Simulation summary

HSE06 run on MnPdS4 (space group No. 74) finished: calculated minimum direct band gap = 0.75 eV